Computed values

Calculations on the (001) surface of Ga2Al5N7 (C2/m) (12.8 Å film) with PBEsol yield an ionisation energy of 5.2 eV. With LDA+SOC, we obtain for the (1 0 0) surface plane of NiPt2Fe3 (C2/m) (t_film = 6.4 Å) a density of states within about 0.2 eV of the Fermi energy of 0.975 states/eV per atom, a largest on-site spin moment of 2.708 Bohr magnetons and a magnitude of the largest atomic orbital magnetic moment of 0.079 Bohr magnetons. Calculations on Al2Ga2In2P3Sb2As (P1) with PBEsol yield a V/N of 25 Å^3/atom. Calculations on a Na_Cu center in chalcopyrite CuBSe2 (I-42d) (1/8 substitution) with vdW-DF2 (remark: doubtful: it includes the strain energy of another functional's geometry) yield a substitutional energy of -1.2 eV. Calculations on the (1 1 0) surface plane of Cu7Ag2 (Immm) (t_film = 8.4 Å) with r2SCAN+SOC yield a work function φ of 4.6 eV. Calculations on the (1 1 0) surface plane of Zr6N5 (C2/m) (t_film = 4.6 Å) with HSE06 yield a computed bandgap of 0.0 eV. With BEEF-vdW, we obtain for an Au_Zn center (12-fold site) in Zn8Cu4Ag (C2/m) (1/16 substitution) a density of states within about 0.4 eV of the Fermi energy of 0.238 states/eV per atom. With r2SCAN+SOC, we obtain for a neutral V_B center in ZnRh2B (P2_1/m) (supercell size: 32 atoms) a density of states within about 0.4 eV of the Fermi energy of 0.447 states/eV per atom. With r2SCAN, we obtain for the (0 0 1) surface plane of Zn2SiF8 (C2/m) (t_film = 8.5 Å) an ionisation energy of 8.8 eV. Calculations on In4NP2As (Pmm2) with r2SCAN yield an a of 4.040 Å, a unit-cell edge length b of 8.180 Å and a cell parameter along the c axis of 5.659 Å. With PBEsol, we obtain for thallium cobalt trichloride (P6_3/mmc) a density of states within about 0.2 eV of the Fermi energy of 0.858 states/eV per atom, a spin polarisation of the electronic states near the Fermi level of -87.76 % and a largest on-site spin moment of 2.431 Bohr magnetons. Calculations on the (11-20) surface plane of Cu2NaKTe2 (P-3m1) (t_film = 11.0 Å) with SCAN+rVV10 (remark: doubtful: it includes the strain energy of another functional's geometry) yield a surface formation energy of 0.5 J/m^2. Calculations on the (10-11) surface plane of LaC8 (P6/mmm) (t_film = 9.5 Å) with r2SCAN yield a work function φ of 1.8 eV. With HSE06, we obtain for the (101) surface of W4Rh5Zn (P4/mmm) (8.2 Å film) a computed bandgap of 0.0 eV. With rVV10, we obtain for a neutral V_Se center (site 3 of 4) in TiHf3Se8 (P-3m1) (36-atom host supercell, chemical potentials taken from the elemental phases) a formation enthalpy of 1.8 eV. With r2SCAN, we obtain for uranium(IV) oxysulfide (P4/nmm) a net spin moment of 0.7 Bohr magnetons per atom. Calculations on the (11-20) surface plane of ZnVSrF6 (P312) (t_film = 5.4 Å) with vdW-DF-cx yield an ionisation energy of 3.1 eV. Calculations on a neutral In_Al center (site 2 of 2) in Al3InSb4 (I-42m) (32-atom host supercell, chemical potentials taken from the elemental phases) with PBEsol yield a formation enthalpy of 0.2 eV. With PBEsol, we obtain for the (1 1 0) surface plane of Hg2CuTi-type CoMn2Ge (t_film = 8.0 Å) (remark: doubtful: the run may have ended in a false, metastable or unconverged electronic or spin state) a surface formation energy of 2.4 J/m^2. Calculations on Y2LaB6 (R-3m) with r2SCAN-L yield a density of states within about 0.4 eV of the Fermi energy of 0.385 states/eV per atom and an YB2–LaB2 mixing energy (P6/mmm endmembers as reference) of 47.28 meV per atom. Calculations on a Zn_Si center (4-fold site) in NiCoMo2Si2 (R3m) (1/8 substitution) with PBEsol yield a substitutional energy of 0.7 eV. Calculations on a P_S center (site 2 of 5) in Cd4MgS5 (Cm) (1/15 substitution) with HSE06 yield a computed gap between the highest occupied and lowest unoccupied levels of 1.238 eV and a largest on-site spin moment of 0.306 Bohr magnetons. Calculations on the (11-20) surface of LiNbO3-type MgTiO3 (R3c) (7.6 Å film) with HISS (remark: doubtful: it includes the strain energy of another functional's geometry) yield a surface formation energy of 1.5 J/m^2. Calculations on GaPt2CaSi (Cmme) with r2SCAN yield a density of states within about 0.4 eV of the Fermi energy of 0.501 states/eV per atom. With HSE06, we obtain for a neutral V_Ga center in Ga2Na2SSe3 (C2) (supercell size: 48 atoms) a computed widest band gap in the vicinity of the Fermi level of 1.821 eV, a net magnetic moment of the simulation cell (spin only) of 1 Bohr magnetons and a largest on-site spin moment of 0.329 Bohr magnetons. Calculations on HfS2Cl2 (C2/m) with v2-sregTM (remark: doubtful) yield an electron effective mass of 1.32 mₑ. Calculations on Ni2WNbGe2 (Pmn2_1) with HSE06 yield a computed bandgap of 0.0 eV. Calculations on a Pd_Ag center in Al7Ag2Ca3 (R-3m) (1/8 substitution) with HSE06 yield a substitutional energy of -1.6 eV. Calculations on a neutral V_Mg center in Sn3Mg (I4/mmm) (Mg-rich case, periodic cell with 32 atoms) with HSE06 (remark: doubtful: it includes the strain energy of another functional's geometry) yield a formation enthalpy of 0.5 eV. Calculations on Mg4Se3S (R3m) with PBEsol yield a V/N of 32 Å^3/atom. Calculations on the (0 1 0) surface plane of ZrRb2Cl4Br2 (C2/m) (t_film = 14.5 Å) with PBEsol yield a conduction band minimum below the vacuum level of 3.8 eV. With CHGNet 0.3.0 (machine-learned potential), we obtain for the (0 0 1) surface plane of iron monoboride (Pnma) (t_film = 4.0 Å) a surface formation energy of 1.9 J/m^2.